Q: What does r²SCAN+rVV10 give for the reaction O-SiI3* + H2O → O-SiI2(OH)* + HI (co-reactant's ligand exchange; following O-H* + SiI4 → O-SiI3* + HI; the grafted Si is bonded to one O of the surface) on α-cristobalite SiO2(101) with 4.9 single silanols per nm² (1.63 nm² cell)?
A: The highest occupied level of the slab (after the step, with any gaseous product gone, relative to vacuum) is -6.95 eV, the lowest unoccupied level of the slab (after the step, with any gaseous product gone, relative to vacuum) is -2.00 eV and the change in the cell's outward dipole (after the step, with any gaseous product gone, from the surface before the step) is 0.04 e Å.

Q: What does r²SCAN+rVV10 give for the reaction O-Zr(C5H5)(NMe2)2* + H2O → O-Zr(C5H5)(NMe2)(OH)* + HNMe2 (co-reactant's ligand exchange; following O-H* + ZrCp(NMe2)3 → O-Zr(C5H5)(NMe2)2* + HNMe2; the grafted Zr is bonded to one O and one OH of the surface) on amorphous HfO2 with 6.7 OH per nm² (1.19 nm² cell) (remark: one patch of a glass that a learned potential made)?
A: The highest occupied level of the slab (before the step, relative to vacuum) is -4.61 eV, the lowest unoccupied level of the slab (before the step, relative to vacuum) is -1.48 eV, the highest occupied level of the slab (after the step, with any gaseous product gone, relative to vacuum) is -5.57 eV and the lowest unoccupied level of the slab (after the step, with any gaseous product gone, relative to vacuum) is -1.52 eV.